Computed values

1. ScZr4Te8 (space group R-3m, rhombohedral): r2SCAN+rVV10 reflectance at a wavelength of 450 nm 25 %, reflectance at a wavelength of 550 nm 27 %, reflectance at a wavelength of 633 nm 39 %, reflectance at a wavelength of 650 nm 41 %
2. SrNi3Zn9 (space group C2/m, monoclinic): r2SCAN reflectance at a wavelength of 450 nm 61 %, reflectance at a wavelength of 550 nm 59 %, reflectance at a wavelength of 633 nm 59 %, reflectance at a wavelength of 650 nm 60 %
3. Mg2Zn2In (space group Cmmm): r2SCAN reflectance at a wavelength of 450 nm 82 %, reflectance at a wavelength of 550 nm 80 %, reflectance at a wavelength of 633 nm 77 %, reflectance at a wavelength of 650 nm 77 %
4. Ca2TiTaN4 (space group P2/m): r2SCAN reflectance at a wavelength of 450 nm 31 %, reflectance at a wavelength of 550 nm 27 %, reflectance at a wavelength of 633 nm 18 %, reflectance at a wavelength of 650 nm 16 %
5. LaPdAl3 (space group I4mm, tetragonal): r2SCAN reflectance at a wavelength of 450 nm 53 %, reflectance at a wavelength of 550 nm 54 %, reflectance at a wavelength of 633 nm 60 %, reflectance at a wavelength of 650 nm 60 %
6. Zr2Pd2Cu2InGa (space group P-4m2, tetragonal): r2SCAN reflectance at a wavelength of 450 nm 43 %, reflectance at a wavelength of 550 nm 40 %, reflectance at a wavelength of 633 nm 49 %, reflectance at a wavelength of 650 nm 50 %
7. YPdAgAu (space group F-43m): r2SCAN reflectance at a wavelength of 450 nm 37 %, reflectance at a wavelength of 550 nm 50 %, reflectance at a wavelength of 633 nm 82 %, reflectance at a wavelength of 650 nm 84 %
8. In2Sn2Bi (space group I4/mmm): r2SCAN+rVV10 reflectance at a wavelength of 450 nm 83 %, reflectance at a wavelength of 550 nm 83 %, reflectance at a wavelength of 633 nm 80 %, reflectance at a wavelength of 650 nm 79 %
9. Ca2Cu5Zn12 (space group R-3m): r2SCAN reflectance at a wavelength of 450 nm 60 %, reflectance at a wavelength of 550 nm 73 %, reflectance at a wavelength of 633 nm 80 %, reflectance at a wavelength of 650 nm 80 %
10. La6YS8 (space group Fm-3m, cubic): r2SCAN+rVV10 reflectance at a wavelength of 450 nm 12 %, reflectance at a wavelength of 550 nm 10 %, reflectance at a wavelength of 633 nm 13 %, reflectance at a wavelength of 650 nm 17 %
11. YbCu4Cd (space group F-43m, cubic): r2SCAN reflectance at a wavelength of 450 nm 56 %, reflectance at a wavelength of 550 nm 59 %, reflectance at a wavelength of 633 nm 57 %, reflectance at a wavelength of 650 nm 57 %
12. BaSrCu4Si2 (space group P-6m2, hexagonal): r2SCAN reflectance at a wavelength of 450 nm 41 %, reflectance at a wavelength of 550 nm 52 %, reflectance at a wavelength of 633 nm 57 %, reflectance at a wavelength of 650 nm 57 %
13. CeOs2B2 (space group Fddd, orthorhombic): r2SCAN reflectance at a wavelength of 450 nm 50 %, reflectance at a wavelength of 550 nm 49 %, reflectance at a wavelength of 633 nm 52 %, reflectance at a wavelength of 650 nm 52 %
14. CdSnBi2 (space group Fm-3m): r2SCAN+rVV10 reflectance at a wavelength of 450 nm 82 %, reflectance at a wavelength of 550 nm 76 %, reflectance at a wavelength of 633 nm 70 %, reflectance at a wavelength of 650 nm 67 %
15. La2Pd6SnB (space group R-3m): r2SCAN reflectance at a wavelength of 450 nm 42 %, reflectance at a wavelength of 550 nm 49 %, reflectance at a wavelength of 633 nm 47 %, reflectance at a wavelength of 650 nm 48 %
16. Ca2RhIn (space group Cm): r2SCAN+rVV10 reflectance at a wavelength of 450 nm 45 %, reflectance at a wavelength of 550 nm 48 %, reflectance at a wavelength of 633 nm 51 %, reflectance at a wavelength of 650 nm 50 %